Calculated properties

Ra2Sn (Fm-3m), (111) surface, 14.7 Å film by HSEsol -> computed band gap 0.2 eV
Ni$_6$Co$_2$Cu$_3$Al (Immm, no. 71) by GGA-PBEsol -> density 8.815 g/cm³, mean distance to the nearest neighbour 2.446 Å, lattice constant a 3.523 Å, lattice constant b 6.931 Å, lattice constant c 10.61 Å, mean distance from Cu to its 12 nearest neighbours 2.486 Å
ordered In$_{0.8}$Al$_{0.2}$N (Cm, no. 8) by HISS -> computed smallest direct gap 1.857 eV
Sb2S3 (P21/m), sheet, 3 layers by rVV10 -> ionization potential 5.3 eV
K$_5$F$_4$Cl (R$\bar{3}$m, no. 166), neutral F-site vacancy ($\mathrm{V_{F}}$) (site 1 of 2), 40-site supercell by HSE -> computed widest gap near the Fermi level 4.161 eV, computed gap between filled and empty levels 0.951 eV, net spin moment of the cell 1 μB, largest spin moment on one atom 0.021 μB
Mg2GeO4 (Pbam), (010) surface, 9.0 Å film by GGA-PBEsol -> ionization potential 6.5 eV
ordered Hf$_{0.5}$Zr$_{0.5}$AsS (Imm2, no. 44) by HSE -> density of states within about 0.2 eV of the Fermi level 0.148 states/eV per atom
Ni$_2$AgSn (Ama2, no. 40), (1 0 0) surface plane, 8.8 Å thick film by r²SCAN -> density of states within about 0.2 eV of the Fermi level 0.702 states/eV per atom
Ca$_2$IrRhZn$_4$ (Amm2, no. 38) by PET-OMat-S (machine-learned potential) -> bulk modulus 44 GPa
Ag2ZnSiTe4 (I-4), Bi substituting for Si, 1 in 5 by r²SCAN -> net spin moment of the cell 1 μB, largest spin moment on one atom 0.113 μB
HfCo2NiSi5 (P3m1), Ge substituting for Si (site 5 of 5), 1 in 20 by r²SCAN+rVV10 -> substitution energy 0.5 eV
SrPb$_3$S$_4$ (Cmmm, no. 65), Sb atom occupying a S lattice site ($\mathrm{Sb_{S}}$) (next to 5 Pb and 1 Sr), 1 of 16 replaced by vdW-DF2 (remark: doubtful) -> net spin moment of the cell 0.404 μB, largest spin moment on one atom 0.081 μB
FePTe (P21/c) by GGA-PBEsol -> computed band gap 0.7 eV
B$_6$P$_5$As (Cm, no. 8), neutral P-site vacancy ($\mathrm{V_{P}}$) (site 4 of 5), 24-site supercell by DSH -> net spin moment of the cell 1 μB, largest spin moment on one atom 0.330 μB
4H(b)-TaSe$_2$, Si atom occupying a Se lattice site ($\mathrm{Si_{Se}}$) (site 1 of 2), 1 of 24 replaced by DFT-LDA -> density of states within about 0.4 eV of the Fermi level 0.552 states/eV per atom
TeAsI (P2$_1$/m, no. 11), sheet, 1 monolayer by HSE06+D3 -> computed band gap 1.6 eV
ordered RbAl$_{0.5}$In$_{0.5}$BiH (Pm, no. 6) by PBEsol+D3(BJ) (remark: doubtful: it includes the strain energy of another functional's geometry) -> energy of mixing from RbInBiH and RbAlBiH in the P3m1 structure 0.772 meV/atom
TiPdNiGa (F$\bar{4}$3m, no. 216) by r²SCAN -> density of states within about 0.2 eV of the Fermi level 0.790 states/eV per atom, mean Fermi velocity 3.021 10⁵ m/s
Al, (10-11) film, about 11 Å thick by optB86b-vdW -> work function 4.2 eV
Gd3CoAlS7 (P63), neutral Co-on-Gd antisite, 24-atom cell by GGA-PBEsol -> mean outward shift of the defect site's first shell of neighbours -0.099 Å, largest shift of a host atom 0.472 Å
Ti$_9$Zn$_3$CN$_2$ (P$\bar{3}$m1, no. 164) by DFT-LDA -> density of states within about 0.4 eV of the Fermi level 0.678 states/eV per atom
UNi$_4$Zn (F$\bar{4}$3m, no. 216), In atom occupying a Zn lattice site ($\mathrm{In_{Zn}}$), 1 of 4 replaced by PBEsol+SOC -> substitution energy 0.3 eV
w-BN (P6$_3$mc, no. 186), In atom occupying a B lattice site ($\mathrm{In_{B}}$), 1 of 36 replaced by GW (G0W0@r²SCAN) -> computed widest gap near the Fermi level 6.429 eV, computed gap between filled and empty levels 6.429 eV [measured: undoped BN (hexagonal, P63/mmc): band gap = 5.8 eV (298 K)]
U$_2$Co$_3$Si (P6$_3$/mmc, no. 194) by GGA-PBEsol -> density of states within about 0.4 eV of the Fermi level 1.571 states/eV per atom, spin polarisation near the Fermi level 3.10 %, largest spin moment on one atom 0.111 μB
SiO$_2$ (P1, no. 1), neutral B in an interstitial position ($\mathrm{B_{i}}$), 24-site supercell by GGA-PBEsol -> computed widest gap near the Fermi level 3.405 eV, computed gap between filled and empty levels 1.268 eV [measured: undoped SiO2 (quartz, P3121): band gap = 9.0 eV (approximate)]
HgZn$_2$SSe$_2$ (I$\bar{4}$m2, no. 119), neutral native S interstitial ($\mathrm{S_{i}}$), 30-site supercell by HSE12 -> computed widest gap near the Fermi level 1.897 eV, computed gap between filled and empty levels 1.897 eV
AlGe$_{13}$C$_2$ (Cm, no. 8), closely spaced dopants by PET-MAD-S 1.6 (machine-learned potential) -> interaction energy of the pair (negative for attraction) 1.059 eV
AgAu$_3$GeSb$_3$ (Pm$\bar{3}$m, no. 221) by PET-OMat-S (machine-learned potential) (remark: doubtful: the cell and its end members may not have kept one structure) -> energy of mixing from Au4GeSb3 and Ag4GeSb3 in the Pm-3m structure 4.828 meV/atom
LaRu$_2$In$_2$B (P4/mmm, no. 123), C atom occupying a B lattice site ($\mathrm{C_{B}}$), 1 of 4 replaced by HSE (remark: doubtful: it includes the strain energy of another functional's geometry) -> substitution energy 1.1 eV
Ti$_4$Cu$_9$Ag$_3$ (Pm$\bar{3}$m, no. 221) by EAM (force field) -> volume 15 Å³/atom
Ni$_2$Si$_3$ (P6$_3$/mmc, no. 194), neutral Si-site vacancy ($\mathrm{V_{Si}}$) (6-fold site), Si-rich case, periodic cell with 40 atoms by GGA-PBEsol -> formation energy 2.7 eV
La$_2$Ir$_4$AlSn$_3$ (P$\bar{4}$m2, no. 115), neutral Sn-site vacancy ($\mathrm{V_{Sn}}$) (5-fold site), 30 atoms per supercell, pure elements as reference by vdW-DF-C09 (remark: doubtful: it includes the strain energy of another functional's geometry) -> formation energy 2.9 eV